Au$_2$CuGe$_3$ (#164) (under biaxial strain of +0.75% in the (0001) plane) was studied in PBE, where its strain along the (0001) plane normal equals -0.577 %.
Within r²SCAN, Ga2AlAs2Sb (Imm2) (-1.5% uniaxial strain along [100]) is found to have an E$_{strained}$ − E$_{unstrained}$ of 2.017 meV atom⁻¹ and a uniaxial stress σ (positive in tension) of -1.699 GPa.
TiAl$_3$C$_3$ (#194) (under biaxial strain of +2% in the (0001) plane) was studied in PBE, where its E$_{strained}$ − E$_{unstrained}$ equals 11.77 meV atom⁻¹ and its half-trace of the in-plane stress tensor (compression negative) equals 8.223 GPa.
InBN$_2$ (#160) was studied in PBE, where its m$_h$* (harmonic average over directions) equals 0.309 mₑ.
PbNbCSn (P3m1) (at 2 GPa) was studied in PBE, where its computed E$_g$ equals 0.0 eV.
Ag$_2$InTaO$_5$ (#99) (at 10 GPa) was studied in SCAN, where its electronic density of states near the Fermi level (within about 0.2 eV) equals 0.029 states/eV per atom.
YAlAs$_2$ (#123) was studied in PBEsol, where its density equals 5.068 g/cc, its avg. NN distance r$_{NN}$ equals 2.772 Å, its unit cell dimension a equals 3.921 Å, its lattice parameter c equals 5.665 Å and its average distance from the Y site to its 6 nearest neighbors equals 2.792 Å.
Within PBE, orthorhombic zinc silicon nitride is found to have a static k value of 10.
Within PW91, PtCo2Al6 (P4/mmm) (at 8 GPa) is found to have an electronic density of states near the Fermi level (within about 0.2 eV) of 0.484 states/eV per atom.
ordered Mo$_{0.5}$W$_{0.5}$O$_3$ (#99) (under biaxial strain of -1.2% in the (110) plane) was studied in WC, where its volume equals 14 Å³/atom.
LiAg$_2$Al (#225) (keeping the LiAg$_2$In lattice) was studied in PBEsol, where its electronic density of states near the Fermi level (within about 0.2 eV) equals 0.294 states/eV per atom, its average v$_F$ equals 11.64 10⁵ m/s, its Voigt–Reuss–Hill shear modulus equals 24.46 GPa, its aggregate Young's modulus Y (VRH) equals 61.64 GPa, its C$_{11}$ equals 57.32 GPa and its C$_{12}$ equals 35.59 GPa.
ordered In$_{0.75}$Ga$_{0.25}$Te (#156) (under biaxial strain of -1% in the (0001) plane) was studied in PBE+D3(BJ), where its unit cell dimension a equals 4.208 Å, its lattice parameter c equals 17.48 Å, its density equals 5.729 g/cc, its avg. NN distance r$_{NN}$ equals 2.754 Å, its minimum distance from Ga to its nearest neighbors equals 2.620 Å and its distance from gallium to the furthest atom in its first coordination sphere equals 2.724 Å.
In$_2$AlGaN$_4$ (#8) (under biaxial strain of +1% in the (100) plane) was studied in HSE06@PBE, where its computed E$_g$ equals 1.8 eV.
ordered Sn$_{0.25}$Si$_{0.75}$C (#156) was studied in PBEsol (remark: without LO-TO splitting), where its highest-frequency Γ mode without LO–TO splitting equals 903 1/cm.
Within PET-OMat-S (machine-learned potential), MnGa$_4$ (#229) is found to have a volume of 18 Å³/atom.
Within LDA, Al$_4$PAs$_2$Sb (#25) is found to have a computed E$_g$ of 0.6 eV.
Within optB88-vdW, Ge$_3$Sc$_2$Se$_3$Te$_3$ (#12) is found to have a volume of 26 Å³/atom.
NiFe (#12) (uniaxially strained by +3% along [010], zero transverse strain) was studied in PBE, where its net spin moment equals 1.6 μB per atom. Measurements on unstrained Fe0.5Ni0.5 (alloy, Fm-3m) find a saturation moment per atom of 1.56 μB (single crystal, 300 K, disordered, volume magnetization).
Within HSE06@PBE, GaP (R-3m) (+1.2% biaxial strain in the (0001) plane) is found to have a computed E$_g$^dir of 1.826 eV. When unstrained GaP (F-43m) is measured, the smallest direct gap is 2.9 eV (300 K).
AlB$_2$Sb$_3$ (#63) was studied in rev-vdW-DF2, where its formation energy per atom equals 0.8 eV atom⁻¹.
Within LDA, spinel Y$_2$CdS$_4$ (under biaxial strain of -1.5% in the (001) plane) is found to have a m$_h$* (harmonic average over directions) of 0.460 mₑ, an E$_{strained}$ − E$_{unstrained}$ of 2.525 meV atom⁻¹ and a half-trace of the in-plane stress tensor (compression negative) of -1.120 GPa.
Within MS2, NiAl4 (C2/m) is found to have a volume of 15 Å³/atom.
Within PBE, CoNi$_3$Si$_8$ (#123) is found to have a formation energy per atom of -0.4 eV atom⁻¹.
Zn$_4$SbB$_3$O$_{10}$ (#8) was studied in PBE+D3, where its volume equals 12 Å³/atom.